Computed values

With B3LYP-D4/C-PCM with 12 explicit outer waters, we obtain for Cu(C5HF6O2)(H2O)4⁺ (aq) (octahedral, doublet, ligand bound by 2 carbonyl O; ligand, in any protonation state: hexafluoroacetylacetonate) an average Cu–O_carbonyl distance of 1.986 angstrom, an average Cu–OH₂ bond length of 2.202 angstrom, a number of hydrogen bonds donated to outer-sphere water molecules of 8 and a no. of H-bonds accepted from outer H₂O of 2.